At the r2SCAN level, Y2NiInSn5 in Amm2 shows a mean formation energy of a set of vacancies of 1.10 eV.